Simulation summary

| formula | symmetry | method | result |
|---|---|---|---|
| EuAcAl₃O₇ | #4 | r2SCAN+U | average europium spin moment with its induced spin polarisation included 6.99 Bohr magnetons |
| K₃Fe(PO₄)₂ | #164 | r2SCAN+U | average iron spin moment with its induced spin polarisation included 5 Bohr magnetons |